DFT results

compound & functional & remark & upper-limit estimate of log10(k$_∞$ / s⁻¹) at T = 200 °C & upper-limit estimate of log10(k$_∞$ / s⁻¹) at T = 300 °C & upper-limit estimate of log10(k$_∞$ / s⁻¹) at T = 400 °C \\
\hline
gas-phase reaction BMe2(SiMe3) → BMe2 + SiMe3 & a collision-limit estimate on CCSD(T)//PBE0-D3(BJ) & not checked against measurements & -20.2 & -13.4 & -8.6 \\
the gas-phase reaction SiH3(OtBu) → SiH3 + OtBu & a collision-limit estimate on ωB97M(2)//PBE0-D3(BJ) & not checked against measurements & -33.0 & -24.0 & -17.6 \\